DFT results

Task: estimate the r2SCAN result for LiMg$_{4}$Ru$_{2}$H$_{13}$ [P6$_{3}$/mmc].
Answer: electric field gradient V$_{zz}$ at Li -0.28 ×10²¹ V/m², Li quadrupolar asymmetry parameter η$_{Q}$ 0.00, Li quadrupolar coupling magnitude 0.268 MHz, position of the highest-frequency peak in the lithium NQR spectrum 0.134 MHz, electric field gradient V$_{zz}$ at Ru 0.152 ×10²¹ V/m² and Ru quadrupolar asymmetry parameter η$_{Q}$ 0.00

Q: What does r2SCAN+rVV10 give for Ba$_{6}$Si$_{2}$I$_{3}$Br [C2/m]?
A: The electric field gradient V$_{zz}$ at Si is 0.73 ×10²¹ V/m², the Si quadrupolar asymmetry parameter η$_{Q}$ is 0.09, the electric field gradient V$_{zz}$ at Br is -3.61 ×10²¹ V/m², the Br quadrupolar asymmetry parameter η$_{Q}$ is 0.19, the Br quadrupolar coupling magnitude is 26.9 MHz and the position of the highest-frequency peak in the bromine NQR spectrum is 13.6 MHz.

Q: What does r2SCAN give for SrYPt$_{4}$Si$_{4}$ [P4mm]?
A: The electric field gradient V$_{zz}$ at Sr is 2.15 ×10²¹ V/m², the Sr quadrupolar asymmetry parameter η$_{Q}$ is 0.00, the Sr quadrupolar coupling magnitude is 15.9 MHz, the position of the highest-frequency peak in the strontium NQR spectrum is 2.65 MHz, the electric field gradient V$_{zz}$ at Y is 2.33 ×10²¹ V/m² and the Y quadrupolar asymmetry parameter η$_{Q}$ is 0.00.

Q: What does r2SCAN give for LaNi$_{9}$Si$_{3}$ [C2/m]?
A: The electric field gradient V$_{zz}$ at La is 3.31 ×10²¹ V/m², the La quadrupolar asymmetry parameter η$_{Q}$ is 0.80, the La quadrupolar coupling magnitude is 16.5 MHz and the position of the highest-frequency peak in the lanthanum NQR spectrum is 3.29 MHz.

Q: What does r2SCAN give for YZr$_{8}$ [I4/mmm]?
A: The electric field gradient V$_{zz}$ at Y is -0.58 ×10²¹ V/m² and the Y quadrupolar asymmetry parameter η$_{Q}$ is 0.00.

Task: estimate the r2SCAN result for La$_{4}$Co$_{3}$Ga$_{16}$ [P4/mmm].
Answer: electric field gradient V$_{zz}$ at La -3.71 ×10²¹ V/m², La quadrupolar asymmetry parameter η$_{Q}$ 0.63, La quadrupolar coupling magnitude 18.5 MHz and position of the highest-frequency peak in the lanthanum NQR spectrum 3.80 MHz

Task: estimate the r2SCAN+rVV10 result for C$_{13}$H$_{23}$BN$_{2}$ [P2$_{1}$].
Answer: electric field gradient V$_{zz}$ at B 0.75 ×10²¹ V/m², B quadrupolar asymmetry parameter η$_{Q}$ 0.67, B quadrupolar coupling magnitude 0.733 MHz and position of the highest-frequency peak in the boron NQR spectrum 0.393 MHz

Task: estimate the r2SCAN result for NiInZrSe$_{3}$ [Cmcm].
Answer: electric field gradient V$_{zz}$ at Ni -9.44 ×10²¹ V/m², Ni quadrupolar asymmetry parameter η$_{Q}$ 0.05, Ni quadrupolar coupling magnitude 37.0 MHz, position of the highest-frequency peak in the nickel NQR spectrum 18.5 MHz, electric field gradient V$_{zz}$ at In -0.74 ×10²¹ V/m² and In quadrupolar asymmetry parameter η$_{Q}$ 0.99

Task: estimate the r2SCAN+rVV10 result for Rb$_{2}$Nb$_{3}$Br$_{9}$ [C2/m].
Answer: electric field gradient V$_{zz}$ at Rb -3.88 ×10²¹ V/m², Rb quadrupolar asymmetry parameter η$_{Q}$ 0.60, Rb quadrupolar coupling magnitude 12.5 MHz and position of the highest-frequency peak in the rubidium NQR spectrum 6.63 MHz

Q: What does r2SCAN+rVV10 give for Rb$_{2}$KPbCl$_{6}$ [P2$_{1}$/c]?
A: The electric field gradient V$_{zz}$ at Rb is -1.86 ×10²¹ V/m², the Rb quadrupolar asymmetry parameter η$_{Q}$ is 0.51, the Rb quadrupolar coupling magnitude is 6.02 MHz, the position of the highest-frequency peak in the rubidium NQR spectrum is 3.14 MHz, the electric field gradient V$_{zz}$ at K is 0.60 ×10²¹ V/m² and the K quadrupolar asymmetry parameter η$_{Q}$ is 0.27.

Q: What does r2SCAN give for NaHgPO$_{4}$ [Cmcm]?
A: The electric field gradient V$_{zz}$ at Na is -0.63 ×10²¹ V/m², the Na quadrupolar asymmetry parameter η$_{Q}$ is 0.97, the Na quadrupolar coupling magnitude is 1.59 MHz, the position of the highest-frequency peak in the sodium NQR spectrum is 0.913 MHz, the electric field gradient V$_{zz}$ at P is -2.39 ×10²¹ V/m² and the P quadrupolar asymmetry parameter η$_{Q}$ is 0.90.

Task: estimate the r2SCAN result for Li2SnSiS4 [Cm].
Answer: electric field gradient V$_{zz}$ at Si 1.26 ×10²¹ V/m² and Si quadrupolar asymmetry parameter η$_{Q}$ 0.42